First-principles data

trigonal Mg2Cd4S3Se3 in No. 156 (+2% equibiaxial strain in (0001)) was studied in LDA, where its total energy per atom referenced to zero strain equals 5.616 meV per atom and its half-trace of the in-plane stress tensor (compression negative) equals 1.699 GPa.

Within r2SCAN+SOC, tetragonal MgLi2SiTe4 in No. 121 (+2% uniaxial deformation along [100]) is found to have a total energy per atom referenced to zero strain of 0.887 meV per atom and a uniaxial stress (tension positive) of 0.481 GPa.

Within PET-OMAD-S (machine-learned potential), rhombohedral In2Ga3As2Sb3 in No. 160 (+1% (10-10) biaxial strain, out-of-plane dimension fixed) is found to have a total energy per atom referenced to zero strain of 2.024 meV per atom and a half-trace of the in-plane stress tensor (compression negative) of 1.117 GPa.

rhombohedral CuF3 (copper(III) fluoride) in No. 167 (+1.2% equibiaxial strain in (10-10)) was studied in WC, where its total energy per atom referenced to zero strain equals 1.002 meV per atom and its half-trace of the in-plane stress tensor (compression negative) equals 1.305 GPa.

Within r²SCAN, orthorhombic CaO2 (calcium peroxide) in No. 33 (-2% equibiaxial strain in (001)) is found to have a total energy per atom referenced to zero strain of 5.134 meV per atom and a half-trace of the in-plane stress tensor (compression negative) of -3.344 GPa.

orthorhombic RbO2Cl in No. 63 (under +1.8% shear between [001] and [100]) was studied in r²SCAN, where its total energy per atom referenced to zero strain equals 0.115 meV per atom and its τ equals 0.099 GPa.

monoclinic Hf2PtSe3STe2 in No. 8 (+2% equibiaxial strain in (001)) was studied in SevenNet-l3i5+D3(BJ) (machine-learned potential), where its total energy per atom referenced to zero strain equals 5.140 meV per atom and its half-trace of the in-plane stress tensor (compression negative) equals 1.672 GPa.

Within PET-OMat-S (machine-learned potential), TiAl3-type Pd3In in I4/mmm (+2.25% uniaxial strain along [110]) is found to have a total energy per atom referenced to zero strain of 2.026 meV per atom and a uniaxial stress (tension positive) of 1.690 GPa.

monoclinic Mg2CdZnTe4 in No. 8 (under uniaxial strain of +1.5% in the [010] direction, other dimensions fixed) was studied in PBEsol, where its total energy per atom referenced to zero strain equals 1.324 meV per atom and its uniaxial stress (tension positive) equals 0.871 GPa.

tetragonal MgZn2O3 in No. 139 (+2.25% equibiaxial strain in (001)) was studied in rigid-ion Morse (force field), where its total energy per atom referenced to zero strain equals 8.849 meV per atom and its half-trace of the in-plane stress tensor (compression negative) equals 6.425 GPa.

trigonal Sn2Ge5Si in No. 156 (-1.5% uniaxial deformation along [0001]) was studied in r²SCAN, where its total energy per atom referenced to zero strain equals 2.455 meV per atom and its uniaxial stress (tension positive) equals -1.939 GPa.

Within PBEsol, rhombohedral ScCuO2 (-0.8% uniaxial deformation along [1-100]) is found to have a total energy per atom referenced to zero strain of 0.451 meV per atom and a uniaxial stress (tension positive) of -1.440 GPa.